Within DFT (r2SCAN), Ga2TaZr in Pnma, no. 62 is found to have an imaginary dielectric function ε2 (interband only) at 0.5 eV of 49, an imaginary dielectric function ε2 (interband only) at 0.75 eV of 41, an imaginary dielectric function ε2 (interband only) at 1 eV of 31, an imaginary dielectric function ε2 (interband only) at 1.25 eV of 26, an imaginary dielectric function ε2 (interband only) at 1.5 eV of 25 and an imaginary dielectric function ε2 (interband only) at 2 eV of 21. LaPdPtSi2 in P4/nmm was studied in DFT (r2SCAN), where its imaginary dielectric function ε2 (interband only) at 3 eV equals 10 and its imaginary dielectric function ε2 (interband only) at 5 eV equals 7.8.